Relaxed structures from a DFT study of these cases:
- an O vacancy with added F near the interface of Al-doped HfO2/SiO2 on Si(001)
- an O vacancy near the interface of Al-doped HfO2/SiO2 on Si(001)

They can include metastable forms and reference structures, such as a clean host or a free molecule. Learned potentials proposed many of the starting structures, and made any amorphous part.

A periodic cell (Al4FH4Hf30O130Si122, charge -1), relaxed in r2SCAN:
291
Lattice="10.8885 0 0 0 10.8885 0 1.0586 -0.7859 38.2747" pbc="T T T"
O 2.994 2.79 0.152
Si 9.41 9.189 0.277
Si 1.972 1.546 0.399
Si 6.468 0.757 0.547
Si 9.974 4.234 0.458
Si 1.239 6.497 0.514
Si 7.263 6.908 0.54
Si 4.826 9.919 0.628
Si 4.123 3.842 0.656
Si 0.246 2.598 1.671
Si 0.119 8.126 1.73
Si 8.33 10.767 1.686
Si 5.661 2.571 1.845
Si 2.893 5.424 1.829
Si 8.427 5.351 1.829
Si 5.706 8.114 1.819
Si 3.013 10.837 1.778
Si 9.739 1.256 3.026
Si 1.564 3.97 3.14
Si 7.047 3.973 3.131
Si 4.298 6.767 3.139
Si 1.577 9.454 3.051
Si 4.285 1.283 3.249
Si 9.737 6.752 3.192
Si 7.079 9.421 3.202
Si 0.223 -0.076 4.429
Si 8.423 2.621 4.465
Si 2.922 2.658 4.549
Si 0.226 5.357 4.497
Si 5.672 5.365 4.468
Si 2.928 8.119 4.479
Si 5.685 10.792 4.535
Si 8.398 8.075 4.575
Si 1.598 6.724 5.842
Si 1.559 1.272 5.861
Si 7.056 1.285 5.852
Si 4.321 4.021 5.853
Si 9.753 3.996 5.857
Si 7.014 6.706 5.886
Si 4.297 9.445 5.877
Si 9.786 9.459 5.85
Si 2.939 -0.073 7.232
Si 8.417 -0.075 7.2
Si 0.222 2.643 7.228
Si 5.682 2.65 7.202
Si 8.393 5.35 7.235
Si 2.97 5.381 7.204
Si 0.237 8.082 7.205
Si 5.656 8.079 7.237
Si 4.325 1.296 8.581
Si 9.754 1.27 8.581
Si 1.618 4.013 8.56
Si 7.029 3.99 8.588
Si 4.305 6.717 8.599
Si 9.765 6.734 8.587
Si 1.577 9.434 8.578
Si 7.05 9.463 8.561
Si 5.707 -0.062 9.938
Si 11.101 -0.101 9.938
Si 8.385 2.613 9.932
Si 2.962 2.657 9.944
Si 0.276 5.377 9.927
Si 5.677 5.357 9.945
Si 2.938 8.087 9.934
Si 8.396 8.114 9.94
Si 9.793 3.971 11.216
Si 4.321 9.45 11.247
Si 1.595 1.252 11.264
Si 4.331 4.003 11.327
Si 1.608 6.746 11.339
Si 7.023 6.753 11.281
Si 7.062 1.274 11.359
Si 9.734 9.469 11.35
Si 8.469 5.377 12.515
Si 2.994 -0.078 12.609
Si 11.091 2.58 12.602
Si 5.62 8.102 12.65
Si 5.699 2.649 12.701
Si 3.007 5.398 12.689
Si 11.118 8.119 12.692
Si 8.385 -0.086 12.788
Si 1.597 3.966 13.872
Si 7.106 4.102 13.917
Si 4.337 1.252 14.033
Si 9.74 6.717 13.98
Si 1.645 9.47 14.008
Si 9.776 1.29 14.14
Si 4.338 6.741 14.138
Si 6.944 9.421 14.09
Si 2.786 2.503 15.245
Si 10.954 5.109 15.188
Si 6.27 5.868 15.218
Si 7.927 7.603 15.177
Si 8.637 3.02 15.304
Si 0.641 0.218 15.352
Si 3.088 8.282 15.452
Si 5.322 10.52 15.462
O 9.819 4.07 15.729
O 1.681 1.405 15.767
O 4.203 9.396 15.897
H 3.393 3.179 16.417
O 0.901 5.594 16.486
H 8.277 7.931 16.577
O 7.883 2.68 16.706
O 5.817 0.308 16.838
O 6.159 5.353 16.763
O 2.36 7.715 16.81
O 11.246 10.374 16.782
Si 1.263 6.752 17.545
O 9.873 1.428 17.762
O 10.78 7.527 17.896
Si 8.458 2.116 18.116
Si 10.573 0.028 18.151
O 4.128 5.022 18.293
Si 5.653 5.539 18.278
Si 6.138 0.15 18.44
O 9.551 9.753 18.6
O 7.479 1.008 18.679
O 6.48 9.488 18.703
O 5.727 7.07 18.754
O 1.83 6.055 18.887
O 8.288 7.558 18.964
Si 9.775 8.191 18.981
O 8.66 3.244 19.251
O 6.512 4.65 19.291
O 0.684 0.317 19.38
O 4.994 0.724 19.379
Si 6.801 8.088 19.411
Si 3.036 5.136 19.474
O 2.561 3.622 19.873
Si 7.685 4.092 20.226
O 10.434 8.064 20.442
F 2.856 0.426 20.704
O 8.625 5.29 20.819
O 3.669 5.843 20.786
Si 11.211 0.678 20.919
O 9.56 0.911 20.921
O 6.702 8.133 21.016
O 6.82 0.182 21.279
Hf 4.712 0.704 21.366
O 0.91 2.115 21.408
Si 2.237 3.05 21.357
O 6.977 3.264 21.433
Si 8.287 0.458 21.794
O 0.616 10.342 21.943
O 3.499 2.364 22.136
O 1.898 4.393 22.232
O 1.92 7.888 22.228
Si 9.061 5.74 22.301
Hf 10.836 8.526 22.294
O 4.23 10.006 22.423
Al 7.523 8.543 22.454
O 8.795 9.868 22.496
Hf 2.971 6.293 22.565
O 8.852 7.348 22.638
O 10.602 5.614 22.733
O 8.157 1.368 23.172
O 5.426 1.475 23.329
O 8.111 4.844 23.291
Hf 6.814 2.938 23.398
O 4.21 7.473 23.564
Hf 2.958 9.303 23.621
Al 0.798 4.483 23.67
O 6.911 8.944 24.068
O 0.69 8.706 24.265
Hf 3.757 2.09 24.367
O 5.06 3.79 24.374
O 1.951 5.719 24.369
O 1.905 3.067 24.511
Hf 8.447 -0.278 24.628
O 2.605 0.299 24.562
O 10.319 3.775 24.638
O 10.25 0.53 24.652
Hf 8.714 5.087 25.261
O 6.892 6.167 25.31
Hf 5.565 7.891 25.259
Hf 11.16 2.048 25.393
O 7.491 3.408 25.375
O 3.954 9.231 25.444
O 7.511 0.845 25.837
O 10.166 6.311 25.805
O 4.321 6.332 26
O 9.187 9.307 26.013
Hf 10.936 8.209 26.063
Hf 5.662 4.7 26.154
Hf 2.497 5.354 26.242
O 4.272 1.439 26.304
Hf 2.949 -0.181 26.627
O 1.517 1.447 26.839
O 3.836 3.985 26.904
O 1.445 6.863 27.067
O 6.35 8.518 27.062
O 1.4 9.363 27.128
Hf 8.02 2.231 27.16
O 10.026 2.246 27.151
O 0.952 4.319 27.176
O 8.63 4.646 27.354
O 6.221 3.217 27.586
O 6.106 5.845 27.922
O 9.848 7.666 27.877
Hf 10.345 5.68 27.998
Hf 8.557 9.245 28
O 3.823 9.041 28.227
O 7.876 0.358 28.314
Hf 4.349 2.398 28.252
O 3.094 0.729 28.525
Hf 0.894 2.621 28.46
Hf 5.568 7.66 28.731
Hf 2.009 8.023 28.685
O 3.541 6.575 28.997
O 10.106 9.971 29.041
O 2.698 3.312 29.181
Hf 7.05 4.685 29.216
O 7.929 2.812 29.435
O 7.554 8.255 29.394
O 5.381 0.927 29.475
O 10.758 4.089 29.476
O 11.588 6.613 29.621
O 5.169 3.88 29.827
O 8.859 5.757 29.79
Hf 3.856 -0.544 29.887
Hf 7.354 1.062 30.065
O 1.833 9.508 30.12
Hf 3.537 4.983 30.2
O 11.649 1.509 30.255
O 6.398 6.305 30.48
O 4.998 8.667 30.488
Hf 10.884 -0.413 30.703
Al 8.031 7.089 30.757
Hf 10.871 5.357 31.026
O 8.865 0.197 31.137
O 1.909 4.847 31.455
O 3.771 -0.055 31.785
O 6.514 0.303 31.824
O 3.993 6.119 31.801
Al 1.176 2.2 31.866
O 7.442 8.248 32.027
O 9.427 6.624 32.054
Hf 5.386 7.609 32.25
O 10.05 9.179 32.229
O 10.832 3.455 32.353
O 11.786 7.086 32.539
O 11.433 0.664 32.611
O 2.705 2.478 32.641
Si 5.102 0.002 32.657
Hf 7.94 10.028 32.734
Si 10.34 7.715 32.897
O 7.243 3.441 33.13
Hf 2.504 6.019 33.231
O 6.234 6.051 33.225
O 5.604 9.472 33.25
O 3.478 7.989 33.35
O 5.065 1.371 33.498
O 4.652 3.916 33.53
O 9.128 1.41 33.601
Si 3.895 2.483 33.709
Si 6.153 4.551 33.738
Si 10.667 0.939 34.016
Si 10.917 3.717 34.014
Si 8.263 2.718 34.194
O 1.02 4.924 34.213
O 10.078 7.989 34.499
O 11.376 2.256 34.645
O 9.382 3.851 34.559
O 7.58 -0.474 34.675
O 3.433 -0.446 34.674
Si 3.184 8.847 34.705
O 10.662 -0.345 34.979
O 3.447 5.848 34.992
O 1.607 8.609 35.006
O 3.47 2.115 35.25
O 6.582 4.569 35.288
O 7.454 2.053 35.418
Si 10.996 9.007 35.424
Si 7.046 0.524 35.828
Si 3.851 0.636 35.837
O 4.037 8.212 35.922
O 5.44 0.463 36.155
Si 3.893 6.633 36.305
Si 6.362 4.946 36.813
O 5.291 6.141 36.949
O 10.835 8.904 37.024
O 2.893 0.25 37.108
O 7.827 0.233 37.225
H 10.379 2.896 37.518
O 7.749 5.425 37.463
O 2.798 6.522 37.481
H 5.606 8.814 37.488
O 5.856 3.625 37.573
O 1.262 4.561 38.251
O 9.39 7.22 38.26

A periodic cell (Al4FH4Hf30O130Si122, charge -1), relaxed in r2SCAN:
291
Lattice="10.8885 0 0 0 10.8885 0 1.0586 -0.7859 38.2747" pbc="T T T"
O 2.973 2.78 0.132
Si 9.393 9.181 0.276
Si 1.951 1.536 0.387
Si 9.95 4.227 0.444
Si 1.215 6.485 0.504
Si 7.252 6.904 0.536
Si 6.455 0.753 0.551
Si 4.098 3.834 0.644
Si 4.813 9.916 0.618
Si 0.219 2.586 1.654
Si 0.095 8.111 1.723
Si 8.309 10.754 1.685
Si 5.634 2.564 1.838
Si 8.407 5.342 1.821
Si 2.866 5.41 1.818
Si 5.684 8.103 1.805
Si 2.988 10.825 1.762
Si 9.714 1.246 3.016
Si 1.551 9.443 3.038
Si 1.534 3.955 3.127
Si 7.019 3.965 3.121
Si 4.272 6.755 3.124
Si 4.255 1.271 3.235
Si 9.712 6.74 3.186
Si 7.051 9.406 3.194
Si 0.192 10.797 4.417
Si 2.888 2.64 4.536
Si 8.39 2.606 4.451
Si 0.195 5.338 4.487
Si 5.639 5.351 4.456
Si 2.896 8.102 4.463
Si 5.651 10.776 4.519
Si 8.366 8.058 4.565
Si 1.524 1.254 5.849
Si 7.019 1.269 5.836
Si 4.285 4.004 5.839
Si 9.717 3.979 5.844
Si 1.565 6.707 5.827
Si 9.751 9.443 5.838
Si 6.979 6.69 5.875
Si 4.261 9.429 5.86
Si 2.9 -0.097 7.216
Si 8.373 -0.094 7.184
Si 5.641 2.627 7.186
Si 11.069 2.621 7.214
Si 8.353 5.328 7.22
Si 2.93 5.36 7.189
Si 0.199 8.06 7.188
Si 5.614 8.061 7.221
Si 1.573 3.992 8.544
Si 7.001 9.446 8.545
Si 4.281 1.271 8.565
Si 9.707 1.25 8.565
Si 6.985 3.968 8.57
Si 4.262 6.698 8.582
Si 9.724 6.712 8.57
Si 1.537 9.41 8.561
Si 5.654 -0.087 9.928
Si 11.052 -0.128 9.914
Si 2.911 2.627 9.923
Si 8.336 2.592 9.916
Si 5.629 5.333 9.923
Si 11.117 5.352 9.913
Si 2.891 8.06 9.921
Si 8.345 8.089 9.915
Si 1.536 1.226 11.242
Si 9.741 3.95 11.202
Si 4.266 9.421 11.239
Si 7.009 1.257 11.342
Si 4.28 3.976 11.297
Si 1.561 6.716 11.327
Si 6.975 6.728 11.257
Si 9.682 9.441 11.32
Si 8.413 5.354 12.502
Si 2.922 -0.106 12.591
Si 11.03 2.549 12.585
Si 5.573 8.063 12.629
Si 5.643 2.638 12.68
Si 2.954 5.35 12.672
Si 11.052 8.083 12.666
Si 8.338 -0.111 12.754
Si 1.534 3.925 13.862
Si 7.052 4.086 13.908
Si 4.275 1.236 13.991
Si 9.688 6.684 13.973
Si 1.558 9.437 13.982
Si 6.902 9.401 14.045
Si 9.705 1.27 14.123
Si 4.295 6.683 14.112
Si 2.717 2.452 15.231
Si 10.888 5.059 15.185
Si 6.244 5.86 15.224
Si 7.885 7.603 15.159
Si 0.551 0.183 15.337
Si 8.555 2.986 15.31
Si 3.021 8.228 15.374
Si 5.27 10.501 15.389
O 9.752 4.023 15.738
O 4.147 9.35 15.681
O 1.614 1.35 15.759
H 3.321 3.125 16.407
O 0.854 5.538 16.477
H 8.237 7.938 16.56
O 7.731 2.657 16.664
O 5.75 0.262 16.767
O 6.201 5.387 16.791
O 2.321 7.67 16.752
O 11.089 10.373 16.771
Si 1.242 6.712 17.505
O 9.475 1.219 17.803
O 10.765 7.49 17.877
Si 8.089 2.002 18.115
Si 10.459 0.016 18.158
F 4.403 9.786 18.237
O 4.135 5.12 18.264
Si 5.669 5.624 18.291
Si 5.677 -0.051 18.431
O 6.914 1.143 18.688
O 5.762 7.16 18.744
O 9.676 9.682 18.842
O 1.803 6.035 18.865
O 6.711 9.613 18.895
O 8.317 7.512 19.026
Si 9.819 8.087 19.04
O 8.472 3.144 19.224
O 0.659 0.524 19.268
O 6.442 4.737 19.381
Si 3.05 5.181 19.446
Si 6.849 8.134 19.453
O 4.748 0.752 19.604
O 2.636 3.651 19.869
Si 7.611 4.054 20.23
O 10.511 7.842 20.481
Si 11.183 0.745 20.827
O 8.636 5.191 20.826
O 3.659 5.903 20.765
O 9.56 0.995 20.933
O 6.742 8.088 21.075
Si 2.332 3.053 21.339
O 6.892 0.133 21.383
O 1.024 2.088 21.369
Hf 4.956 0.734 21.486
O 6.903 3.243 21.474
O 0.647 10.339 21.743
Si 8.366 0.457 21.848
O 3.54 2.234 22.072
O 1.938 7.888 22.241
Hf 10.88 8.546 22.243
O 3.911 10.166 22.248
O 2.026 4.359 22.271
Si 9.116 5.686 22.277
Al 7.609 8.506 22.473
O 8.894 9.855 22.502
Hf 3.023 6.319 22.56
O 10.655 5.512 22.686
O 8.929 7.301 22.658
O 8.213 1.376 23.207
O 8.162 4.816 23.302
Hf 6.861 2.968 23.447
O 5.502 1.458 23.471
O 4.242 7.564 23.538
Hf 2.933 9.317 23.647
Al 0.863 4.467 23.672
O 6.974 8.969 24.067
O 0.772 8.775 24.25
Hf 3.798 2.083 24.422
O 5.095 3.812 24.371
O 1.982 5.744 24.36
O 1.96 3.087 24.55
O 2.614 0.327 24.61
Hf 8.487 -0.266 24.66
O 10.298 0.534 24.662
O 10.377 3.78 24.668
Hf 8.767 5.106 25.264
O 6.94 6.187 25.303
Hf 5.603 7.919 25.256
Hf 11.209 2.049 25.415
O 7.532 3.434 25.408
O 4.009 9.279 25.436
O 10.213 6.341 25.797
O 7.571 0.861 25.872
O 4.361 6.352 25.968
Hf 10.992 8.228 26.047
O 9.239 9.315 26.024
Hf 5.706 4.727 26.156
Hf 2.534 5.364 26.23
O 4.313 1.461 26.326
Hf 2.99 -0.169 26.664
O 1.56 1.467 26.871
O 3.882 4.011 26.909
O 1.508 6.892 27.049
O 6.372 8.538 27.053
O 1.434 9.388 27.129
Hf 8.069 2.259 27.192
O 10.072 2.263 27.168
O 0.996 4.35 27.194
O 8.681 4.672 27.358
O 6.262 3.246 27.6
O 6.144 5.871 27.917
O 9.932 7.698 27.881
Hf 10.392 5.702 28.007
Hf 8.63 9.274 28.019
O 3.853 9.077 28.223
O 7.925 0.379 28.34
Hf 4.393 2.431 28.278
O 3.139 0.759 28.549
Hf 0.936 2.644 28.482
Hf 5.608 7.687 28.729
Hf 2.042 8.042 28.689
O 3.586 6.61 28.995
O 10.164 10.002 29.052
O 2.737 3.34 29.19
Hf 7.087 4.714 29.218
O 7.967 2.839 29.445
O 7.605 8.274 29.385
O 5.424 0.956 29.49
O 10.791 4.11 29.486
O 11.643 6.62 29.622
O 5.201 3.911 29.831
O 8.9 5.786 29.787
Hf 3.896 -0.523 29.903
Hf 7.394 1.088 30.087
O 1.874 9.527 30.128
Hf 3.568 5.017 30.202
O 11.686 1.532 30.27
O 6.436 6.329 30.474
O 5.042 8.691 30.485
Hf 10.929 -0.392 30.726
Al 8.068 7.112 30.76
Hf 10.909 5.375 31.04
O 8.905 0.215 31.147
O 1.946 4.858 31.462
O 3.806 -0.04 31.797
O 6.548 0.32 31.837
O 4.021 6.151 31.796
Al 1.199 2.225 31.883
O 7.474 8.268 32.027
O 9.457 6.641 32.055
O 10.088 9.192 32.229
Hf 5.418 7.632 32.257
O 10.854 3.481 32.359
O 0.925 7.096 32.537
O 11.454 0.687 32.624
O 2.73 2.489 32.644
Si 5.135 0.021 32.674
Hf 7.973 10.046 32.748
Si 10.371 7.73 32.901
O 7.261 3.458 33.134
Hf 2.537 6.033 33.237
O 6.26 6.068 33.219
O 5.637 9.486 33.257
O 3.504 8.005 33.356
O 5.097 1.397 33.501
O 4.666 3.938 33.516
O 9.148 1.433 33.606
Si 3.919 2.5 33.712
Si 6.168 4.568 33.737
Si 10.684 0.962 34.03
Si 10.933 3.742 34.024
Si 8.279 2.739 34.204
O 1.038 4.949 34.214
O 10.094 8.006 34.497
O 9.397 3.874 34.563
O 7.6 -0.451 34.678
O 3.466 -0.433 34.664
O 11.395 2.281 34.651
Si 3.198 8.864 34.71
O 10.67 -0.326 34.985
O 3.471 5.858 34.991
O 1.617 8.638 34.994
O 3.488 2.129 35.249
O 6.578 4.581 35.288
O 7.473 2.071 35.426
Si 11.007 9.024 35.431
Si 7.061 0.541 35.838
Si 3.864 0.649 35.84
O 4.033 8.22 35.934
O 5.453 0.48 36.154
Si 3.894 6.64 36.316
Si 6.352 4.944 36.818
O 5.292 6.149 36.958
O 10.84 8.906 37.025
O 2.888 0.245 37.088
O 7.835 0.239 37.23
H 10.351 2.892 37.504
O 7.744 5.406 37.462
O 2.784 6.512 37.471
H 5.609 8.821 37.473
O 5.828 3.62 37.557
O 1.238 4.553 38.229
O 9.37 7.219 38.238

A periodic cell (Al4FH4Hf30O130Si122, charge +1), relaxed in r2SCAN:
291
Lattice="10.8885 0 0 0 10.8885 0 1.0586 -0.7859 38.2747" pbc="T T T"
O 2.999 2.772 0.154
Si 9.421 9.169 0.281
Si 1.979 1.527 0.402
Si 9.981 4.218 0.464
Si 1.245 6.477 0.519
Si 6.484 0.745 0.556
Si 4.127 3.829 0.649
Si 7.276 6.893 0.552
Si 4.841 9.908 0.631
Si 0.252 2.58 1.676
Si 0.126 8.107 1.735
Si 8.341 10.749 1.691
Si 5.668 2.561 1.842
Si 8.438 5.337 1.839
Si 2.9 5.406 1.832
Si 5.714 8.099 1.823
Si 3.022 10.82 1.778
Si 9.744 1.238 3.031
Si 1.57 3.954 3.142
Si 7.051 3.959 3.133
Si 4.303 6.752 3.14
Si 1.584 9.438 3.05
Si 4.292 1.271 3.245
Si 9.745 6.737 3.199
Si 7.086 9.406 3.206
Si 0.228 10.792 4.43
Si 2.928 2.641 4.548
Si 8.423 2.605 4.466
Si 0.232 5.34 4.502
Si 5.674 5.348 4.468
Si 2.93 8.101 4.478
Si 5.689 10.779 4.533
Si 8.402 8.058 4.578
Si 1.602 6.708 5.845
Si 1.561 1.256 5.856
Si 7.056 1.27 5.854
Si 4.324 4.004 5.856
Si 9.753 3.98 5.857
Si 7.015 6.689 5.885
Si 4.297 9.431 5.873
Si 9.792 9.437 5.854
Si 2.933 -0.091 7.225
Si 8.423 -0.091 7.194
Si 0.224 2.626 7.224
Si 5.681 2.632 7.208
Si 8.391 5.331 7.234
Si 2.971 5.364 7.205
Si 0.237 8.055 7.215
Si 5.655 8.063 7.23
Si 7.053 9.446 8.545
Si 4.31 1.279 8.577
Si 9.759 1.254 8.577
Si 1.612 3.999 8.559
Si 7.032 3.973 8.593
Si 4.304 6.704 8.595
Si 9.763 6.7 8.599
Si 1.572 9.422 8.577
Si 5.703 -0.082 9.91
Si 11.097 -0.114 9.945
Si 2.944 2.642 9.944
Si 8.399 2.596 9.931
Si 5.674 5.343 9.942
Si 2.931 8.073 9.925
Si 8.393 8.097 9.93
Si 11.153 5.332 9.952
Si 4.331 9.428 11.223
Si 1.579 1.242 11.281
Si 7.048 1.266 11.323
Si 9.796 3.911 11.274
Si 4.314 3.993 11.313
Si 1.592 6.739 11.329
Si 7.033 6.734 11.27
Si 9.717 9.458 11.348
Si 8.475 5.366 12.522
Si 3.038 -0.06 12.57
Si 5.62 8.077 12.628
Si 11.086 2.504 12.715
Si 5.708 2.648 12.663
Si 2.976 5.381 12.669
Si 11.077 8.091 12.691
Si 8.313 -0.13 12.766
Si 1.583 3.981 13.907
Si 7.065 4.121 13.899
Si 1.728 9.405 13.903
Si 4.382 1.257 14.006
Si 9.726 6.697 14.014
Si 4.346 6.699 14.091
Si 6.911 9.389 14.1
Si 9.539 1.294 14.188
Si 2.868 2.547 15.202
Si 10.925 5.092 15.243
Si 6.238 5.858 15.217
Si 7.895 7.575 15.184
Si 8.532 3.078 15.348
Si 3.132 8.244 15.37
O 10.225 0.276 15.52
Si 5.31 10.518 15.46
Si 1.077 -0.024 15.552
O 1.739 1.422 15.648
O 9.781 4.045 15.764
O 4.171 9.403 15.878
H 3.452 3.158 16.421
O 0.831 5.578 16.572
H 8.208 7.883 16.595
O 2.305 7.724 16.677
O 7.805 2.697 16.756
O 6.108 5.349 16.764
O 5.747 0.301 16.866
O 0.891 10.423 17.127
Si 10.259 0.056 17.325
Si 1.207 6.846 17.489
O 9.844 1.503 17.834
O 10.729 7.647 17.788
O 9.387 9.828 18.037
Si 8.373 2.141 18.169
O 4.017 5.153 18.239
Si 5.583 5.533 18.271
Si 6.043 0.132 18.465
O 7.368 1.037 18.716
O 6.434 9.488 18.74
O 5.779 7.031 18.809
Si 9.729 8.405 18.797
O 1.786 6.343 18.899
O 8.311 7.672 18.974
O 8.592 3.257 19.302
O 6.35 4.527 19.258
O 4.857 0.61 19.43
Si 2.928 5.321 19.418
Si 6.804 8.098 19.449
F 0.764 0.479 19.609
O 2.257 3.87 19.74
Si 7.55 4.089 20.224
O 10.385 8.611 20.256
O 3.62 5.932 20.743
O 8.419 5.353 20.777
O 9.497 0.966 20.954
Si 11.12 0.839 21.056
O 6.727 8.152 21.055
Si 2.217 3.157 21.192
O 6.811 0.194 21.318
Hf 4.826 0.761 21.428
O 0.851 2.276 21.444
O 6.894 3.239 21.445
O 3.486 2.245 21.485
Si 8.263 0.473 21.868
O 0.645 -0.365 22.045
O 1.81 7.93 22.095
Si 9.062 5.7 22.215
Hf 10.833 8.661 22.171
O 3.799 10.199 22.167
O 2.097 4.357 22.294
O 10.613 5.408 22.45
Hf 2.919 6.39 22.52
O 8.987 7.343 22.545
Al 7.588 8.495 22.486
O 8.804 9.887 22.528
O 8.09 1.361 23.23
O 8.124 4.864 23.269
O 5.271 1.56 23.404
Hf 6.767 2.981 23.421
O 4.112 7.625 23.496
Al 0.798 4.489 23.567
Hf 2.83 9.425 23.645
O 6.917 8.898 24.064
O 0.738 8.804 24.202
O 5.109 3.869 24.32
O 1.816 5.839 24.274
O 2.656 0.417 24.64
O 10.344 3.803 24.589
Hf 8.495 -0.267 24.691
O 10.253 0.623 24.678
O 1.973 3.244 24.666
Hf 3.812 2.196 24.786
Hf 5.498 7.888 25.227
Hf 8.703 5.081 25.254
O 6.89 6.162 25.288
O 7.499 3.392 25.37
O 3.905 9.261 25.409
Hf 11.173 2.127 25.461
O 10.148 6.314 25.759
O 7.532 0.825 25.889
O 4.261 6.241 25.908
Hf 11.002 8.15 26.003
O 9.263 9.295 26.024
Hf 5.672 4.726 26.148
Hf 2.434 5.192 26.068
O 4.432 1.273 26.467
O 3.827 3.74 26.607
Hf 2.958 -0.224 26.723
O 1.599 1.474 26.836
O 1.503 6.778 27.004
O 6.223 8.479 26.999
O 0.923 4.258 27.133
O 1.406 9.322 27.104
Hf 8.039 2.231 27.199
O 10.053 2.219 27.188
O 8.643 4.634 27.345
O 6.226 3.233 27.581
O 6.079 5.839 27.905
O 10.003 7.674 27.874
Hf 10.391 5.646 28.004
Hf 8.725 9.274 28.043
O 3.799 9.084 28.211
O 7.928 0.347 28.343
Hf 4.412 2.37 28.338
Hf 0.971 2.586 28.511
O 3.054 0.762 28.62
Hf 5.585 7.676 28.722
Hf 2.009 7.968 28.653
O 3.593 6.612 29.007
O 2.754 3.393 29.097
O 10.221 10.016 29.054
Hf 7.078 4.697 29.195
O 7.621 8.245 29.324
O 7.933 2.808 29.425
O 5.402 0.92 29.495
O 10.811 4.067 29.475
O 11.651 6.556 29.605
O 5.192 3.877 29.825
O 8.902 5.754 29.753
Hf 3.833 -0.572 29.932
Hf 7.391 1.051 30.092
O 1.856 9.455 30.136
Hf 3.578 5.019 30.215
O 11.72 1.515 30.305
O 6.441 6.309 30.445
O 5.037 8.679 30.475
Al 8.074 7.09 30.731
Hf 10.947 -0.415 30.768
Hf 10.922 5.332 31.049
O 8.912 0.184 31.14
O 1.962 4.822 31.457
O 3.805 -0.07 31.82
O 6.552 0.305 31.84
O 4.03 6.139 31.805
Al 1.213 2.204 31.923
O 9.464 6.617 32.027
O 7.48 8.255 31.989
O 10.1 9.162 32.23
Hf 5.427 7.618 32.26
O 10.865 3.466 32.372
O 0.927 7.046 32.528
O 11.461 0.66 32.643
Si 5.141 0.005 32.686
O 2.75 2.472 32.661
Hf 7.971 10.021 32.754
Si 10.377 7.694 32.896
O 7.275 3.447 33.138
O 6.274 6.056 33.208
Hf 2.552 6.011 33.257
O 5.662 9.469 33.256
O 3.521 7.99 33.362
O 5.113 1.383 33.507
O 4.682 3.929 33.532
O 9.154 1.417 33.609
Si 3.939 2.489 33.732
Si 6.186 4.56 33.744
Si 10.683 0.937 34.048
Si 10.944 3.723 34.044
Si 8.287 2.724 34.211
O 1.059 4.923 34.227
O 10.105 7.972 34.491
O 9.409 3.856 34.576
O 7.612 -0.47 34.682
O 3.48 -0.446 34.673
O 11.404 2.257 34.658
Si 3.209 8.85 34.717
O 10.666 -0.357 34.991
O 3.486 5.851 35.004
O 1.626 8.617 34.982
O 3.51 2.114 35.266
O 6.607 4.586 35.292
O 7.479 2.054 35.429
Si 11.015 8.992 35.429
Si 7.076 0.524 35.845
Si 3.881 0.631 35.853
O 4.044 8.213 35.943
O 5.47 0.457 36.165
Si 3.915 6.634 36.329
Si 6.375 4.94 36.824
O 5.317 6.146 36.964
O 10.861 8.875 37.025
O 2.91 0.233 37.107
O 7.857 0.226 37.235
H 10.381 2.879 37.527
O 7.764 5.394 37.482
O 2.809 6.504 37.488
H 5.626 8.804 37.49
O 5.843 3.614 37.556
O 1.268 4.543 38.252
O 9.396 7.207 38.261
